PdPt2Fe (P4/mmm, no. 123), at the lattice parameters of FePt2Ni
functional: DFT-PBEsol
average distance from each atom to its closest neighbor: 2.631 Å
mean bond length between the Pd site and its 12 nearest neighbours: 2.652 Å

ordered Ta0.5Nb0.5Co3 (P4/mmm, no. 123), shear strain of +1.8% between the [110] and [001] directions
functional: DFT-PBE
average distance from each atom to its closest neighbor: 2.550 Å
min. Co–1NN distance: 2.549 Å
distance from cobalt to the furthest atom in its first coordination sphere: 2.586 Å

TiZrHfN3 (Imm2, no. 44), +1.6% (001) biaxial strain, out-of-plane dimension fixed
functional: DFT-PBE
average distance from each atom to its closest neighbor: 2.234 Å
min. Ti–1NN distance: 2.226 Å
distance from titanium to the furthest atom in its first coordination sphere: 2.277 Å

GaB3N2As2 (R3m), on the lattice of GaB3N2P2
functional: rev-vdW-DF2
average distance from each atom to its closest neighbor: 1.715 Å
avg. 1NN shell distance (As site): 1.946 Å

molybdenum disulphide, sheet, biaxially strained in plane by +1%
functional: DFT-PBEsol
average distance from each atom to its closest neighbor: 2.401 Å
thickness excluding van der Waals radii: 3.436 Å
min. S–1NN distance: 2.373 Å
distance from sulfur to the furthest atom in its first coordination sphere: 2.500 Å

wurtzite mercuric sulfide (P6_3mc, no. 186)
functional: DFT (r2SCAN)
remark: doubtful
average distance from each atom to its closest neighbor: 2.569 Å

SnCdO2 (P4/nmm, no. 129), at the lattice parameters of ZnSnO2
functional: DFT-PBEsol
average distance from each atom to its closest neighbor: 2.150 Å
mean bond length between the Cd site and its 4 nearest neighbours: 2.108 Å

ordered NbAs0.5P0.5 (Imm2, no. 44), shear strain of +3% between the [010] and [100] directions
functional: DFT-PBEsol
average distance from each atom to its closest neighbor: 2.524 Å
min. As–1NN distance: 2.555 Å
distance from arsenic to the furthest atom in its first coordination sphere: 2.621 Å

NiAgAsBr (R3m, no. 160), at the lattice parameters of AgNiAsCl
functional: DFT-PBE
average distance from each atom to its closest neighbor: 2.469 Å
mean bond length between the Br site and its 4 nearest neighbours: 2.552 Å

InAgAsCl (P3m1, no. 156), +2% (0001) biaxial strain, out-of-plane dimension fixed
functional: DFT (r2SCAN)
average distance from each atom to its closest neighbor: 2.576 Å
min. Ag–1NN distance: 2.525 Å
distance from silver to the furthest atom in its first coordination sphere: 2.791 Å

Ru3YSi2 (P6/mmm, no. 191), at the lattice parameters of YRu3Al2
functional: DFT-PBEsol
average distance from each atom to its closest neighbor: 2.610 Å
mean bond length between the Si site and its 6 nearest neighbours: 2.506 Å

PtSnS4 (C2/m, no. 12), +3% (001) biaxial strain, out-of-plane dimension fixed
functional: PBE+D3(BJ)
average distance from each atom to its closest neighbor: 2.440 Å
min. S–1NN distance: 2.400 Å
distance from sulfur to the furthest atom in its first coordination sphere: 2.598 Å

NiO, sheet
functional: DFT-PBEsol
average distance from each atom to its closest neighbor: 1.889 Å
thickness excluding van der Waals radii: 0.000 Å
a-axis lattice constant: 2.671 Å
mean bond length between the Ni site and its 4 nearest neighbours: 1.889 Å

NbTa5C6 (Pmmm, no. 47), +3% (001) biaxial strain, out-of-plane dimension fixed
functional: DFT-PBE
average distance from each atom to its closest neighbor: 2.268 Å
min. C–1NN distance: 2.260 Å
distance from carbon to the furthest atom in its first coordination sphere: 2.309 Å

germanium diselenide, sheet, biaxially strained in plane by +0.8%
functional: DFT-PBEsol
average distance from each atom to its closest neighbor: 2.561 Å
thickness excluding van der Waals radii: 3.009 Å
min. Se–1NN distance: 2.561 Å
distance from selenium to the furthest atom in its first coordination sphere: 2.561 Å

ZrGeTe4 (Cmc2_1, no. 36), shear strain of +0.75% between the [100] and [001] directions
functional: r²SCAN+D3(BJ)
average distance from each atom to its closest neighbor: 2.732 Å
min. Ge–1NN distance: 2.681 Å
distance from germanium to the furthest atom in its first coordination sphere: 2.855 Å

Zn3PbSe2Te2 (Cm, no. 8), +2.4% (010) biaxial strain, out-of-plane dimension fixed
functional: DFT-PBEsol
average distance from each atom to its closest neighbor: 2.584 Å
min. Se–1NN distance: 2.466 Å
distance from selenium to the furthest atom in its first coordination sphere: 2.490 Å

Ti2Se3S3, sheet, on the lattice of Hf2Se3S3
functional: DFT-PBE
average distance from each atom to its closest neighbor: 2.383 Å
thickness excluding van der Waals radii: 5.776 Å
mean bond length between the Ti site and its 8 nearest neighbours: 2.654 Å

In2Al4N5P (P3m1), +1% biaxial strain in the (0001) plane, other dimensions held
functional: DFT-PBEsol
average distance from each atom to its closest neighbor: 1.965 Å
min. Al–1NN distance: 1.873 Å
distance from aluminum to the furthest atom in its first coordination sphere: 2.028 Å

corundum vanadium(III) oxide, shear strain of +4.5% between the [11-20] and [1-100] directions
functional: DFT-PBEsol
average distance from each atom to its closest neighbor: 1.941 Å
min. V–1NN distance: 1.938 Å
distance from vanadium to the furthest atom in its first coordination sphere: 2.022 Å

WRuCN (Pmm2, no. 25), at the lattice parameters of TaWCN
functional: DFT-PBEsol
average distance from each atom to its closest neighbor: 2.181 Å
mean bond length between the Ru site and its 6 nearest neighbours: 2.226 Å

ordered In0.5Al0.5P0.75As0.25 (R3m, no. 160), -3.6% (0001) biaxial strain, out-of-plane dimension fixed
functional: DFT-PBE
average distance from each atom to its closest neighbor: 2.390 Å
min. As–1NN distance: 2.425 Å
distance from arsenic to the furthest atom in its first coordination sphere: 2.614 Å

IGZO (R3m, no. 160), [1-100] axis strained by +1.5%, remaining dimensions unchanged
functional: DFT-PBE
average distance from each atom to its closest neighbor: 2.020 Å
min. Zn–1NN distance: 2.011 Å
distance from zinc to the furthest atom in its first coordination sphere: 2.037 Å

Sr2NbTiO6 (P4/mmm), +2% uniaxial strain along [001], other dimensions held
functional: DFT-PBE
average distance from each atom to its closest neighbor: 2.161 Å
min. Ti–1NN distance: 2.002 Å
distance from titanium to the furthest atom in its first coordination sphere: 2.038 Å